When an O atom (bonded to 1 Ga and 3 Zn; 3.90 Å from the defect) at an O vacancy holding two H (charge 0; as two H on metals; the missing O was bonded to 2 In and 2 Ga; nearest metals Ga at 1.8 Å, In at 2.1 Å, Ga at 2.4 Å, In at 2.5 Å and In at 3.6 Å) in amorphous InGaZnO4 (cooled at 270 K/ps) is calculated with r2SCAN (remark: such values missed their lab check; a learned potential made the glass), the ¹⁷O C_Q is 2.51 MHz and the asymmetry parameter η of the electric field gradient tensor is 0.74.